Simulation summary

Formula	Symmetry	Functional	Remark	Result
GdRu2Sb	Fm-3m, No. 225	r²SCAN	-	bulk modulus 167 GPa
LiNi7O8	Cmmm	r²SCAN	the magnetic order is undecided	largest atomic moment 1.59 μB; magnetisation 0.08 T; lead of parallel spins over the best other order -135 meV per magnetic atom
AlBO3 (aluminium orthoborate)	P6_322, No. 182	MPB, on r2SCAN with the gap of HSE06	-	shortest wavelength at which a waveguide's dispersion is anomalous 527 nm
La2Si2As2P3H(10-1)	P2_1, No. 4	r²SCAN	-	surface energy 0.65 J/m²